DFT results

an O vacancy with added S near the interface of amorphous Al2O3 on amorphous In3GaZn2O8, 0.4 Å into the amorphous Al2O3 from interface 1 | hybrid DFT (HSE06) (remark: one site in one model; not checked against measurements) | binding energy (positive if bound) relative to a free S atom (charge +1 before and after): 3.72 eV | binding energy (positive if bound) relative to a free S atom (charge 0 before and after): 5.21 eV
missing O atom with S added, near the boundary of amorphous SiO<sub>2</sub> on amorphous InGaZnO<sub>4</sub> (model 2), a-InGaZnO<sub>4</sub> side of interface 1, d = 0.5 Å | hybrid DFT (HSE06) (remark: one site in one model; includes a wider rearrangement of the stack; a lower structure may be missing; not checked against measurements) | binding energy (positive if bound) relative to a free S atom (charge +2 before and after): 2.35 eV | binding energy (positive if bound) relative to a free S atom (Fermi level at mid-gap of amorphous InGaZnO4): 2.35 eV | binding energy (positive if bound) relative to a free S atom (Fermi level at the CBM of amorphous InGaZnO4): 4.86 eV
SiO<sub>2</sub>/Si(001), Si dangling bond (backed by three Si, a model of the Pb1 centre) with added S near the interface, at a depth of 0.7 Å in the Si from interface 2 | hybrid DFT (HSE06) (remark: one site in one model; the site was built around H, so may be tight; a lower structure may be missing; not checked against measurements) | binding energy (positive if bound) relative to a free S atom (charge -1 before and after): 3.57 eV | binding energy (positive if bound) relative to a free S atom (Fermi level at the CBM of Si): 3.57 eV